Task: estimate the DFT (r2SCAN) result for WAs₂ (tungsten diarsenide) in C2/m (remark: without LO-TO splitting).
Answer: top zone-centre optical mode 292 cm^-1

Q: What does DFT (PBEsol) give for ordered CdS₀.₈Te₀.₂ in R3m (remark: without LO-TO splitting)?
A: The top zone-centre optical mode is 291 cm^-1.

Task: estimate the DFT (PBEsol) result for KScTe₂ in P3̄m1 (remark: without LO-TO splitting).
Answer: top zone-centre optical mode 248 cm^-1

Q: What does MACE-MPA-0 (machine-learned potential) give for TiNiGe in Pnma (+2% uniaxial strain along [010]) (remark: without LO-TO splitting)?
A: The top zone-centre optical mode is 278 cm^-1.

Q: What does vdW-DF2 give for ordered Ga₀.₅Al₀.₅Se in P6̄m2 (remark: without LO-TO splitting)?
A: The top zone-centre optical mode is 425 cm^-1.

Task: estimate the DFT (r2SCAN) result for CsCl-type RhIn in Pm3̄m (-3% biaxial strain in the (001) plane) (remark: without LO-TO splitting).
Answer: top zone-centre optical mode 186 cm^-1

Task: estimate the PET-MAD-S 1.6 (machine-learned potential) result for Na₂HfBrI₅ in I4mm (remark: without LO-TO splitting).
Answer: top zone-centre optical mode 200 cm^-1

Q: What does DFT (r2SCAN) give for Ba₃PCl₃ in Pm3̄m (remark: without LO-TO splitting)?
A: The top zone-centre optical mode is 171 cm^-1.

Q: What does DFT (PBEsol) give for ordered InTa₀.₅Nb₀.₅O₄ in P2 (remark: without LO-TO splitting)?
A: The top zone-centre optical mode is 796 cm^-1.

Task: estimate the PET-MAD-S 1.6+D3(BJ) (machine-learned potential) result for ordered AuGaSe₁.₅Te₀.₅ in C2 (remark: without LO-TO splitting).
Answer: top zone-centre optical mode 243 cm^-1

Task: estimate the DFT (PBEsol) result for HfMoGe in Pnma (+0.5% biaxial strain in the (010) plane) (remark: without LO-TO splitting).
Answer: top zone-centre optical mode 308 cm^-1

Q: What does DFT (PBEsol) give for ordered Ga₀.₆Al₀.₄P₀.₄Sb₀.₆ in R3m (remark: without LO-TO splitting)?
A: The top zone-centre optical mode is 373 cm^-1.

Task: estimate the HSEsol result for CdPbS₂ in P4/mmm (remark: without LO-TO splitting).
Answer: top zone-centre optical mode 184 cm^-1

Q: What does DFT (r2SCAN) give for Ba₂Bi₃ in Immm (-1% biaxial strain in the (001) plane) (remark: without LO-TO splitting)?
A: The top zone-centre optical mode is 108 cm^-1.

Q: What does MACE-MPA-0+D3(BJ) (machine-learned potential) give for laitakarite (Bi4Se3) in R-3m (-4.5% uniaxial strain along [1-100], other dimensions held) (remark: without LO-TO splitting)?
A: The top zone-centre optical mode is 166 cm^-1.

Task: estimate the DFT (r2SCAN) result for SrCuH₄ in I4/mcm (remark: without LO-TO splitting).
Answer: top zone-centre optical mode 1593 cm^-1

Q: What does DFT (r2SCAN) give for CsInBr₂ in R3̄m (+2.25% biaxial strain in the (0001) plane, other dimensions held) (remark: without LO-TO splitting)?
A: The top zone-centre optical mode is 81 cm^-1.

Q: What does MACE-MPA-0 (machine-learned potential) give for ordered Sc₀.₅Ga₀.₂₅Al₀.₂₅N in I4̄ (remark: without LO-TO splitting)?
A: The top zone-centre optical mode is 612 cm^-1.

Task: estimate the N12 result for B₂NP in P3m1 (+2% biaxial strain in the (10-10) plane) (remark: without LO-TO splitting).
Answer: top zone-centre optical mode 911 cm^-1

Q: What does hybrid DFT (HSE06) give for AuGa₂AlAs₄ in I4̄2m (remark: without LO-TO splitting)?
A: The top zone-centre optical mode is 328 cm^-1.

Q: What does PET-OMat-S (machine-learned potential) give for V₂Zn₅In in C222 (remark: without LO-TO splitting)?
A: The top zone-centre optical mode is 221 cm^-1.

Task: estimate the DFT (r2SCAN) result for K2PdO2 in Cmc21 (remark: without LO-TO splitting).
Answer: top zone-centre optical mode 533 cm^-1

Q: What does HSE03 give for LaIr₂B₂N in I4/mmm (+1.6% uniaxial strain along [001], other dimensions held) (remark: without LO-TO splitting)?
A: The top zone-centre optical mode is 1037 cm^-1.

Q: What does DFT (PBEsol) give for moncheite (platinum ditelluride) (+1% uniaxial strain along [11-20]) (remark: without LO-TO splitting)?
A: The top zone-centre optical mode is 170 cm^-1.